Simulation summary

r2SCAN+rVV10 gives the reaction aniline → NHPh* + H* (by N-H scission, opening one of the surface's Si-O bonds) on α-cristobalite SiO2(101) with 4.9 Cl per nm² (1.63 nm² cell) a length of the new H-O bond in the product of 0.99 angstrom and a length of the new N-Si bond in the product of 1.72 angstrom.